DFT results

monoclinic ordered Zr0.25Ti0.75Si (space group Cm), uniaxial strain ε = -2% along [100]
functional: MACE-MPA-0 (machine-learned potential)
remark: without LO-TO splitting
highest phonon wavenumber at q = 0 (without LO–TO splitting): 418 1/cm

orthorhombic CsLi2Sb (space group Amm2)
functional: PBEsol
arithmetic mean of the Voigt and Reuss shear moduli: 8.90 GPa
isotropic Young's modulus in the Voigt–Reuss–Hill (VRH) scheme: 22.74 GPa
Poisson's ratio (Hill): 0.277
aggregate compressional wave velocity V_P: 2.872 km s⁻¹
shear sound speed (polycrystalline): 1.595 km s⁻¹

rhombohedral Zn7S2Se3Te2 (space group R3m)
functional: PET-MAD-S 1.6+D3(BJ) (machine-learned potential)
atomic volume: 23.0 Å^3/atom

orthorhombic Ba2ZnP2 (space group Ibam)
functional: PBEsol
atomic volume: 27.5 Å^3/atom

rhombohedral Mn2Nb5 (space group R-3m)
functional: SevenNet-l3i5 (machine-learned potential)
frequency of the lowest Γ-point optical mode (negative values denote imaginary frequencies): 88.78 1/cm

tetragonal K2Mg2PAs (space group P4mm)
functional: PBEsol
static relative permittivity: 11.6

orthorhombic VNb2TaC4 (space group Pmmm)
functional: PET-MAD-S 1.6 (machine-learned potential)
arithmetic mean of the Voigt and Reuss shear moduli: 159.1 GPa
isotropic Young's modulus in the Voigt–Reuss–Hill (VRH) scheme: 390.8 GPa
Poisson's ratio (Hill): 0.229
aggregate compressional wave velocity V_P: 7.086 km s⁻¹
shear sound speed (polycrystalline): 4.203 km s⁻¹
Debye temperature derived from elastic moduli: 628.2 K

trigonal Sn4Si3C (space group P3m1), (0001) biaxial strain, ε = +1.5%
functional: rSCAN
density of states within about 0.2 eV of the Fermi energy: 0.085 states/eV per atom